Crystal, Functional, Remark, V_t shift [V], Thickness added by the inserted layer [Å], Energy difference ΔE per cation relative to the parent oxide crystal [eV]
amorphous SiO2/largely crystalline HfO2 with an oxide layer whose cations are 75% Ti and 25% Tc, DFT (r2SCAN), a learned potential made the glass, -0.349, 3.340, 0.128
amorphous SiO2/largely crystalline HfO2 with an oxide layer of 75% Sr and 25% Ti, DFT (r2SCAN), a learned potential made the glass, -0.927, 2.456, -0.981
amorphous SiO2/largely crystalline HfO2 with an oxide layer whose cations are 75% Ta and 25% Y, DFT (r2SCAN), a learned potential made the glass, -0.207, 3.146, 0.069
amorphous SiO2/largely crystalline HfO2 with an oxide layer whose cations are 75% Li and 25% Dy, DFT (r2SCAN), a learned potential made the glass, -0.707, 1.309, -0.531
"amorphous SiO2/largely crystalline HfO2 with an oxide layer of 50% Nd and 50% U, at 3.6×10¹⁴ cations/cm²", DFT (r2SCAN), a learned potential made the glass; this method failed its lab check, -0.228, 1.720, -0.171
amorphous SiO2/largely crystalline HfO2 with an oxide layer whose cations are 75% Ba and 25% Dy, DFT (r2SCAN), a learned potential made the glass, -1.202, 2.964, -1.113
amorphous SiO2/largely crystalline HfO2 with an oxide layer whose cations are 50% In and 50% Zr, DFT (r2SCAN), a learned potential made the glass, -0.121, 2.538, 0.472
amorphous SiO2/largely crystalline HfO2 with an oxide layer whose cations are 75% Sc and 25% Mo, DFT (r2SCAN), a learned potential made the glass, -0.052, 2.679, 0.107
amorphous SiO2/largely crystalline HfO2 with an oxide layer whose cations are 75% Sc and 25% Al, DFT (r2SCAN), a learned potential made the glass, -0.063, 2.084, 0.279
amorphous SiO2/largely crystalline HfO2 with an oxide layer whose cations are 75% Yb and 25% In, DFT (r2SCAN), a learned potential made the glass, -0.165, 2.435, 0.207
"amorphous SiO2/largely crystalline HfO2 with an oxide layer of Nd, at 3.6×10¹⁴ cations/cm²", DFT (r2SCAN), a learned potential made the glass; this method failed its lab check, -0.300, 1.383, -0.453
amorphous SiO2/largely crystalline HfO2 with an oxide layer whose cations are 50% Tm and 50% Y, DFT (r2SCAN), a learned potential made the glass, -0.305, 2.562, 0.070
amorphous SiO2/largely crystalline HfO2 with an oxide layer whose cations are 50% In and 50% Mo, DFT (r2SCAN), a learned potential made the glass, -0.236, 3.473, 0.106
amorphous SiO2/largely crystalline HfO2 with an oxide layer of 75% Nb and 25% Ca, DFT (r2SCAN), a learned potential made the glass, -0.289, 3.049, -0.286